Within r²SCAN, neutral antisite Zn on the Al sublattice (site 3 of 3) in Al₄Ca₂PdZn₃ (P4̄m2) (30 atoms per supercell) is found to have a mean outward relaxation of the nearest neighbours around the defect of -0.019 Å and a maximum host-atom displacement Δr_max of 0.086 Å.

La substituting for Y in Y3InO (P63/mmc) (8.33% La) was studied in r²SCAN, where its electronic density of states near the Fermi level (within about 0.4 eV) equals 0.796 states/eV per atom.